Calculated properties

We ran r²SCAN with half a core hole on an O atom (neighbours Ga at 1.93 Å (which has 3 O), In at 2.06 Å (5 O), In at 2.08 Å (4 O); 2.99 Å from the defect) at an O vacancy (charge 0; the missing O was bonded to 1 In, 1 Ga and 1 Zn; nearest metals Ga at 1.7 Å, Zn at 1.8 Å, Zn at 2.6 Å, In at 2.9 Å and Ga at 3.7 Å) in amorphous mixed oxide of indium, gallium and zinc in the atomic proportions 2:1:2 (remark: such values missed their lab check; a learned potential made the glass) and found that its shift of the onset of the O K-edge absorption (relative to the same atom without the defect) is -0.82 eV and its shift of the centroid of the O K-edge absorption (relative to the same atom without the defect) is -0.12 eV.
When an O atom (of a hydroxyl; neighbours Zn at 1.89 Å (which has 4 O), Zn at 1.94 Å (4 O), Zn at 2.05 Å (4 O); H at 1.060 Å; 1.06 Å from the defect) at interstitial H (charge +1; as a hydroxyl; nearest metals Zn at 2.4 Å, Zn at 2.4 Å, Zn at 2.5 Å, Zn at 2.6 Å and In at 2.6 Å) in a-In-Zn-O (cation ratio In:Zn = 1:2) is calculated with r²SCAN with half a core hole (remark: such values missed their lab check; a learned potential made the glass), the shift of the onset of the O K-edge absorption (relative to the same atom without the defect) is 1.23 eV and the shift of the centroid of the O K-edge absorption (relative to the same atom without the defect) is 1.48 eV.
When an O atom (neighbours Ga at 1.81 Å (which has 4 O), In at 2.12 Å (6 O), In at 2.15 Å (6 O); 1.58 Å from the defect) at an O vacancy (charge +2; the missing O was bonded to 3 In and 1 Ga; nearest metals In at 2.0 Å, Ga at 2.2 Å, In at 2.4 Å, In at 2.8 Å and Zn at 3.5 Å) in low-density a-InGaZnO4 model with ρ = 4.75 g·cm⁻³ is calculated with r²SCAN with a full core hole (remark: such values missed their lab check; a learned potential made the glass), the shift of the onset of the O K-edge absorption (relative to the same atom without the defect) is -0.41 eV and the shift of the centroid of the O K-edge absorption (relative to the same atom without the defect) is 0.06 eV.
When an O atom (of a hydroxyl; neighbours Ga at 1.88 Å (which has 4 O), Zn at 1.96 Å (4 O); H at 0.993 Å; 0.99 Å from the defect) at interstitial H (charge +1; as a hydroxyl; nearest metals Zn at 2.4 Å, Ga at 2.4 Å, Zn at 2.5 Å, Zn at 2.7 Å and Ga at 2.9 Å) in a-Ga-Zn-O (cation ratio Ga:Zn = 1:2) is calculated with LAK with a full core hole on r²SCAN geometries (remark: such values missed their lab check; a learned potential made the glass), the shift of the onset of the O K-edge absorption (relative to the same atom without the defect) is 2.00 eV and the shift of the centroid of the O K-edge absorption (relative to the same atom without the defect) is 1.19 eV.
When an O atom (neighbours In at 2.08 Å (which has 5 O), In at 2.09 Å (5 O), In at 2.24 Å (6 O); 2.63 Å from the defect) at an O vacancy (charge +2; the missing O was bonded to 2 In and 1 Ga; nearest metals Ga at 2.1 Å, In at 2.3 Å, In at 2.4 Å, In at 3.4 Å and In at 3.6 Å) in a-In-Ga-O (cation ratio In:Ga = 2:1) is calculated with r²SCAN with half a core hole (remark: such values missed their lab check; a learned potential made the glass), the shift of the onset of the O K-edge absorption (relative to the same atom without the defect) is -1.15 eV and the shift of the centroid of the O K-edge absorption (relative to the same atom without the defect) is -0.37 eV.
When an O atom (neighbours Ga at 1.82 Å (which has 3 O), Ga at 1.89 Å (5 O), In at 2.10 Å (6 O); 2.7 Å from the defect) at an O vacancy (charge 0; the missing O was bonded to 3 Ga; nearest metals Ga at 1.4 Å, Ga at 1.6 Å, Ga at 2.3 Å, In at 3.2 Å and In at 3.7 Å) in a-In-Ga-O (cation ratio In:Ga = 1:2) is calculated with LAK with a full core hole on r²SCAN geometries (remark: such values missed their lab check; a learned potential made the glass; includes a lasting rearrangement of the glass), the shift of the onset of the O K-edge absorption (relative to the same atom without the defect) is 0.00 eV and the shift of the centroid of the O K-edge absorption (relative to the same atom without the defect) is 0.17 eV.